We ran HSE06 on r²SCAN geometries on a Ga atom (bonded to 4 O; 3.59 Å from the defect) at interstitial H (charge -1; as a hydroxyl; nearest metals Ga at 2.5 Å, Zn at 2.6 Å, Zn at 2.7 Å, Ga at 2.7 Å and Ga at 3.6 Å) in amorphous oxide of Ga and Zn in the atomic ratio 1:1 (remark: such values missed their lab check; a learned potential made the glass; metals trap two of the electrons; includes a lasting rearrangement of the glass) and found that its nuclear quadrupole coupling constant C_Q of ⁷¹Ga is -17.1 MHz.
When the gas-phase dissociation LaCp2(SiH3)⁺ (rearranged) → LaCp2⁺ + SiH3 is calculated with ωB97M-V//ωB97X-D3(BJ) (remark: not checked against measurements), the energy change on dissociation at 0 K is 0.45 eV.